1. free-standing Hf0.5Zr0.5O2 slab (parent phase: polar orthorhombic Pca21, orientation: (101), cation layers: 8), polar axis c, Hf and Zr in alternate planes, 1×2 cell, with 3 × (OH⁻ added on the positive face and H⁺ added on the negative face) per 74 Å² cell: r2SCAN on r2SCAN+rVV10 geometries (remark: not checked against measurements; includes the effect of the field from its faces' net charge; the bare film is only metastable) energy change from the bare film (per pair of charges put on the faces, taking up H2O, negative if favorable) -2.456 eV
2. free-standing ZrO2 slab (parent phase: polar orthorhombic Pca21, orientation: (011), cation layers: 8), polar axis c, with 3 H2O taken up on each face per 38 Å² cell: LDA on r2SCAN+rVV10 geometries (remark: the same calculation in r2SCAN+rVV10 missed its lab check; includes the effect of the field from its faces' net charge; the bare film is only metastable) energy change from the bare film (per H2O taken up, negative if favorable) -1.697 eV
3. unsupported 6-cation-layer HfO2 (110) slab cleaved from the tetragonal P42/nmc phase, indexed on a 3.6 × 3.6 × 5.2 Å cell, with 1 NH3 taken up on each face per 26 Å² cell: LDA on r2SCAN+rVV10 geometries (remark: not checked against measurements; it may have no barrier to the lower form; the bare film was held to its symmetry; only metastable) energy change from the bare film (per NH3 taken up, negative if favorable) -1.845 eV